Calculated properties

## TaRu6Al5 (Cmmm), neutral Ru vacancy (next to 7 Al, 6 Ru and 1 Ta), 36-atom cell, from the pure elements
MACE-MPA-0 (machine-learned potential) results
E_form: 1.77 eV

## In3AsSb2 (P3m1), neutral Sb vacancy (site 1 of 4), 36-atom cell, from the pure elements
DFT-HSE06 results
remark: doubtful: it includes the strain energy of another functional's geometry
E_form: 2.73 eV

## GaInSTe, neutral tellurium-on-sulfur antisite (TeS) in a sheet, 36-atom supercell, referenced to the pure elements
SOGGA results
remark: doubtful: it includes the strain energy of another functional's geometry
E_form: 0.43 eV

## AlInLa (P31m), neutral indium vacancy (VIn), 27-atom supercell, referenced to the pure elements
DFT-HSE06 results
remark: doubtful: it includes the strain energy of another functional's geometry
E_form: 1.96 eV